{"formula": "polar orthorhombic HfO2", "sg": "Pca2_1, No. 29", "case": "interstitial Co", "xc": "DD-RSH-CAM", "remark": "this charge state isn't settled", "nearest-neighbour Co–O distance, charge state +5 [Å]": 1.80, "nearest-neighbour Co–O distance, charge state +4 [Å]": 1.83, "nearest-neighbour Co–O distance, charge state +3 [Å]": 1.83, "nearest-neighbour Co–O distance, charge state +2 [Å]": 1.90, "nearest-neighbour Co–O distance, charge state +1 [Å]": 1.95, "nearest-neighbour Co–O distance, charge state 0 [Å]": 1.95}
{"formula": "a free-standing (001) film of 6 cation layers cut from tetragonal (P42/nmc) Hf0.5Zr0.5O2", "case": "indexed on a 3.6 × 3.6 × 5.2 Å cell, Hf and Zr in alternate planes, with 2 HCl taken up on each face per 26 Å² cell", "xc": "one-shot HSE06 on r2SCAN+rVV10 orbitals and geometries", "remark": "not checked against measurements; sensitive to the arrangement of H; the k-mesh can miss a band edge", "VBM depth below the mean vacuum level of the two faces [eV]": 8.76, "electron affinity χ (two-surface average) [eV]": 3.78, "calculated bandgap energy (counting any surface states) [eV]": 4.98}
{"formula": "TiI adsorbed on the Si-terminated C54 TiSi2(111) surface", "xc": "rev-vdW-DF2", "shortest Ti-Si distance (adsorbate Ti, surface Si) [Å]": 2.57, "shortest Ti(adsorbate)–Ti(surface) bond length [Å]": 2.69, "Ti–I bond distance in the adsorbate [Å]": 2.58}
{"formula": "gas-phase reaction AsF3 → AsF2 + F", "xc": "a collision-limit estimate on CCSD(T)//PBE0-D3(BJ)", "remark": "not checked against measurements", "maximum possible log10 k∞ at 200 °C, k∞ in s⁻¹": -35.4, "maximum possible log10 k∞ at 300 °C, k∞ in s⁻¹": -26.2, "maximum possible log10 k∞ at 400 °C, k∞ in s⁻¹": -19.7}
{"formula": "BN", "sg": "F-43m", "case": "W on B's site, charge +1, 2 unpaired electrons, no free-carrier scattering, 1e20 defects/cm³", "xc": "PBEsol (partly with r2SCAN force constants) + T-matrix and Boltzmann transport", "remark": "the same calculation in r2SCAN missed its lab check on dopants that give free carriers; the defect's scattering is probably a little low; leaves out scattering by the defect's spin or reorientation; from a small supercell, whose images affect the defect strongly", "lattice thermal conductivity reduction at 300 K [%]": 67, "added lattice thermal resistivity Δ(1/κ_L) at 300 K [m K/kW]": 2.3}
{"formula": "amorphous CaMgSi2O6", "case": "reaction Mg-O + H2O → Mg-OH + H-O of one molecule with one Mg-O bond, at one 1.97 Å bond picked as typical, with the attacked Mg bonded to 6 O, and the leaving O to 1 Si, 1 Mg and 1 Ca at angles of 101° and 129° to the bond", "xc": "r2SCAN+rVV10", "remark": "a learned potential made the glass; other bonds change too; the attacked bond doesn't fully break", "zero-point vibrational energy (ZPVE) correction to the saddle-point energy relative to the free molecule and the gas-free glass [eV]": 0.08, "ZPE correction to ΔE_rxn (relative to the separated gas molecule and glass) [eV]": 0.12}
{"formula": "Si substituting for Al at the Σ5 (210)[001] symmetric tilt grain boundary in L12 Al3Sc", "case": "substituting for Al 1.3 Å from the boundary plane, one solute atom per 1.12 nm²", "xc": "DFT-r2SCAN", "remark": "not checked against measurements", "E_seg vs. substitutional solute in bulk Al3Sc (E_seg < 0: segregation favored) [eV]": -0.44}
{"formula": "interstitial Mg atom in a-SiOₓ (x = 1.5)", "case": "q = 0, cell-to-cell mean", "xc": "DFT-r2SCAN", "remark": "the glass is a bond-switching model; charge or spin leaves the guest in some cells; an electronic state is unsure", "total spin moment at the transition state (TS) of the hop [Bohr magnetons]": 0, "Mg nearest-neighbor distance at the top of the migration barrier [Å]": 2.17, "distortion energy of the amorphous matrix at the saddle point for migration [eV]": 1.91}